DFT results

When TaSbAs in C2/m is calculated with DFT-r2SCAN, the bulk modulus is 118 GPa.
We ran DFT-r2SCAN on AlOsO4 in P21/c and found that its bulk modulus is 248 GPa.
We ran DFT-r2SCAN on NaCaNb3Te3O18 in P-3m1 and found that its formation energy is -1.98 eV/atom.
We ran DFT-r2SCAN on Ga3ZrO6 in R-3 and found that its magnetic moment is 0.00 μB/atom.
When Hf2Zr2CN3 (01-15) in R-3m is calculated with DFT-r2SCAN, the work function is 3.08 eV.
We ran r2SCAN+U on Cu2NiCl6 in C2/m and found that its bulk modulus is 15 GPa.
When Al(OH)F2 in I41/amd is calculated with GW (G₀W₀@r2SCAN), the theoretical band gap is 10.40 eV.
When Y2Ti3B2 in P2/m is calculated with DFT-r2SCAN, the theoretical band gap is 0.00 eV.